When M'-type gadolinium orthotantalate (at T = 600 K) is calculated with DFT (r2SCAN), the median mean free path Λ of thermal energy carriers is 13 nm, the median group velocity of heat-carrying phonons is 2.7 km s⁻¹ and the median heat-carrier lifetime is 4.3 ps.
When PrCuAl3 [I4mm] is calculated with DFT (r2SCAN), the mean vibrational wavenumber of the Pr sublattice is 113 cm-1, the mean vibrational wavenumber of the Cu sublattice is 161 cm-1 and the mean vibrational wavenumber of the Al sublattice is 254 cm-1.
We ran r²SCAN with spin–orbit coupling on hole transport in zirconium(IV) pyrophosphate [No. 58] and found that its thermoelectric power at 300 K and a carrier density of 1e+18 cm⁻³ is 650 μV/K, its thermoelectric power at 300 K and a carrier density of 1e+19 cm⁻³ is 453 μV/K, its thermoelectric power at 300 K and a carrier density of 1e+20 cm⁻³ is 262 μV/K and its thermoelectric power at 300 K and a carrier density of 1e+21 cm⁻³ is 109 μV/K.
We ran HSE06 with spin–orbit coupling on electrons in BaPtF [R-3m] and found that its thermoelectric power at 300 K and a carrier density of 1e+18 cm⁻³ is -365 μV/K, its thermoelectric power at 300 K and a carrier density of 1e+19 cm⁻³ is -179 μV/K and its thermoelectric power at 300 K and a carrier density of 1e+20 cm⁻³ is -53 μV/K.